Computed values

With ωB97X-D3(BJ), we obtain for gaseous ScCl3(NCMe)⁻ (doublet, rearranged, anion of: (acetonitrile)trichloroscandium) a Hirshfeld atomic charge of Sc of 0.37 e, a Hirshfeld net atomic charge on each chlorine of -0.36 e, a Hirshfeld spin density on Sc of 0.22 and an unpaired spin population on each chlorine from Hirshfeld analysis of 0.01.